DFT results

| formula | symmetry | theory | result |
|---|---|---|---|
| Ag2SnAsS4 | P1 | DFT-r2SCAN | interband ε2 (3 eV) 9.6; interband ε2 (5 eV) 8.6 |
| Mg2Ag2In | C2/c | DFT-r2SCAN | interband ε2 (0.5 eV) 46; interband ε2 (0.75 eV) 31; interband ε2 (1 eV) 29; interband ε2 (1.25 eV) 30; interband ε2 (1.5 eV) 30; interband ε2 (2 eV) 28 |
| cubic Zr2MoIr | Fm-3m, cubic | DFT-r2SCAN | interband ε2 (3 eV) 28; interband ε2 (5 eV) 12 |
| monoclinic Pd8PtTe2 | C2/m, monoclinic | DFT-r2SCAN | interband ε2 (0.5 eV) 102; interband ε2 (0.75 eV) 80; interband ε2 (1 eV) 54; interband ε2 (1.25 eV) 39; interband ε2 (1.5 eV) 31; interband ε2 (2 eV) 20 |
| orthorhombic TiWB | Cmcm, orthorhombic | DFT-r2SCAN | interband ε2 (3 eV) 17; interband ε2 (5 eV) 16 |
| tetragonal YNiC | P42/mmc, tetragonal | DFT-r2SCAN | interband ε2 (0.5 eV) 9.2; interband ε2 (0.75 eV) 23; interband ε2 (1 eV) 17; interband ε2 (1.25 eV) 16; interband ε2 (1.5 eV) 17; interband ε2 (2 eV) 12 |
| tetragonal Hf2ZnSb3 | P-4m2, tetragonal | DFT-r2SCAN | interband ε2 (3 eV) 15; interband ε2 (5 eV) 15 |
| CaFe2Si2B | P4/mmm | DFT-r2SCAN | interband ε2 (3 eV) 14; interband ε2 (5 eV) 11 |
| Ti2VMo | F-43m | DFT-r2SCAN | interband ε2 (3 eV) 17; interband ε2 (5 eV) 10 |
| hexagonal V5Si3N | P63/mcm, hexagonal | DFT-r2SCAN | interband ε2 (0.5 eV) 112; interband ε2 (0.75 eV) 56; interband ε2 (1 eV) 39; interband ε2 (1.25 eV) 31; interband ε2 (1.5 eV) 25; interband ε2 (2 eV) 18 |
| hexagonal YRh3SiB | P-6m2, hexagonal | DFT-r2SCAN | interband ε2 (0.5 eV) 61; interband ε2 (0.75 eV) 26; interband ε2 (1 eV) 40; interband ε2 (1.25 eV) 22; interband ε2 (1.5 eV) 16; interband ε2 (2 eV) 16 |
| AgZn6Ga8 | R-3 | DFT-r2SCAN | interband ε2 (3 eV) 11; interband ε2 (5 eV) 2.3 |
| orthorhombic Ca3Ni4Si4 | Immm, orthorhombic | DFT-r2SCAN | interband ε2 (0.5 eV) 82; interband ε2 (0.75 eV) 40; interband ε2 (1 eV) 30; interband ε2 (1.25 eV) 25; interband ε2 (1.5 eV) 15; interband ε2 (2 eV) 11 |
| Ir2CuB | Cmcm | DFT-r2SCAN | interband ε2 (0.5 eV) 53; interband ε2 (0.75 eV) 37; interband ε2 (1 eV) 27; interband ε2 (1.25 eV) 26; interband ε2 (1.5 eV) 23; interband ε2 (2 eV) 19 |
| monoclinic La4Bi2AsSe | P2/m, monoclinic | r²SCAN+rVV10 | interband ε2 (0.5 eV) 1.1; interband ε2 (0.75 eV) 0.57; interband ε2 (1 eV) 1.2; interband ε2 (1.25 eV) 3.7; interband ε2 (1.5 eV) 6.8; interband ε2 (2 eV) 7.3 |
| rhombohedral HgMnF2 | R-3m, rhombohedral | r²SCAN+U+rVV10 | interband ε2 (3 eV) 5.1; interband ε2 (5 eV) 0.83 |